Calculated properties

crystal	system	functional	remark	GSF energy [mJ/m²]
random-alloy hcp Ru0.667W0.333 with its (0001) plane slipped by half of 1/3[1-100]	no solute enrichment or depletion	RPBE on r²SCAN geometries	not checked against measurements	544
random-alloy hcp Ru0.833Pt0.167 with its (0001) plane slipped by half of 1/3[1-100]	no solute enrichment or depletion	PBEsol on r²SCAN geometries	not checked against measurements	811
random fcc Cu0.75Au0.25 alloy sheared on (111) by half of 1/6[11-2]	no solute enrichment or depletion	RPBE on r²SCAN geometries	not checked against measurements	117
random fcc Ag0.833Al0.167 alloy sheared on (111) by half of 1/6[11-2]	no solute enrichment or depletion	RPBE on r²SCAN geometries	not checked against measurements	76.0
the midpoint of the slip by 1/6[11-2] on (111) in a random fcc Ir0.5Pt0.5 alloy	without segregation	RPBE on r²SCAN geometries	not checked against measurements	368
random fcc Cu0.917Al0.083 alloy sheared on (111) by half of 1/6[11-2]	no solute enrichment or depletion	RPBE on r²SCAN geometries	not checked against measurements	135